DFT results

TaC/HfO₂ (1.2 nm)/SiO₂ (0.4 nm) with 2 C and 1 N in the oxygen plane was studied in our DFT code (LDA), where its threshold voltage (Vt) equals 0.468 V, its channel charge density equals 5.31 10¹²/cm², its effective metal work function equals 4.65 eV and its work of separation (WoS) equals 8.92 J/m². HfN on a 2.5 nm/0.5 nm HfO₂/SiO₂ gate dielectric (3 O-plane C, 2 contact-plane W) was studied in VASP (PBE), where its threshold voltage (Vt) equals 0.369 V, its common logarithm of the gate leakage current per unit area equals -6.29 A/cm², its channel charge density equals 5.13 10¹²/cm² and its effective metal work function equals 4.57 eV. TiN/HfO₂ (1.8 nm)/SiO₂ (0.4 nm) with 1 Sc in the cap plane and 3 N in the oxygen plane was studied in VASP (PBE), where its threshold voltage (Vt) equals 0.186 V, its common logarithm of the gate leakage current per unit area equals -1.59 A/cm², its channel charge density equals 10.7 10¹²/cm² and its effective metal work function equals 4.38 eV. the TiC-gated HfO₂/SiO₂ bilayer (2.1 nm/0.5 nm) containing 2 cap-plane Ta and 4 second-plane N atoms plus 3 oxygen-plane and 4 contact-plane vacancies was studied in our DFT code (LDA), where its threshold voltage (Vt) equals 0.222 V, its common logarithm of the gate leakage current per unit area equals -3.70 A/cm², its channel charge density equals 8.33 10¹²/cm², its effective metal work function equals 4.42 eV and its work of separation (WoS) equals 11.0 J/m². WC/HfO₂ (1.8 nm)/SiO₂ (0.7 nm) with 1 Sc in the cap plane and 3 N in the oxygen plane was studied in our DFT code (r2SCAN), where its threshold voltage (Vt) equals 0.276 V, its common logarithm of the gate leakage current per unit area equals -3.79 A/cm² and its effective metal work function equals 4.48 eV. Within VASP (PBE), the MoC gate electrode on 2.2-nm-thick HfO₂ and 1-nm-thick SiO₂ with a capping plane containing 2 Sc and a contact plane containing 4 Ti is found to have a threshold voltage (Vt) of -0.409 V, a common logarithm of the gate leakage current per unit area of -3.94 A/cm² and an effective metal work function of 3.82 eV.